Simulation summary

r2SCAN+rVV10 predicts that InMe3 adsorbed on chlorinated α-Al2O3(0001), with 5.1 terminal Cl and 5.1 bridging OH per nm² (intact molecule, surface coverage 0.73 nm^-2) (remark: not checked against measurements; at best metastable, as a reacted form is lower in r2SCAN+rVV10) has an E_ads (negative for stable adsorption) of -0.53 eV.

HSE06-D3//r2SCAN+rVV10 predicts that acetylacetone (enol) adsorbed on Si(111), with one F on each top Si atom (coverage 0.87 per nm², intact) (remark: not checked against measurements; an idealized termination) has an E_ads (negative for stable adsorption) of -0.31 eV.

r2SCAN+rVV10//rev-vdW-DF2 gives HI adsorbed on Al-terminated RuAl(100) precovered with 13.0 O per nm² (1.07 nm² cell) (remark: the same calculation in rev-vdW-DF2 missed its lab check on clean surfaces; the surface itself rearranges; the layer rearranges into a lower form than its reference; the layer has a lower arrangement that the search missed; may include a further rebuilding of the surface) an adsorption energy (negative values indicate binding) of -0.41 eV and a change in E_ads with respect to the pristine surface (positive = less strongly bound) of -0.06 eV.

RPBE//rev-vdW-DF2 gives Si2H6 adsorbed on Si-terminated tetragonal WSi2(112) precovered with 14.5 F per nm² (1.24 nm² cell) (remark: the same calculation in rev-vdW-DF2 missed its lab check on clean surfaces; the surface itself rearranges; the layer rearranges into a lower form than its reference; the layer has a lower arrangement that the search missed; may include a further rebuilding of the surface) an adsorption energy (negative values indicate binding) of 0.15 eV and a change in E_ads with respect to the pristine surface (positive = less strongly bound) of -0.06 eV.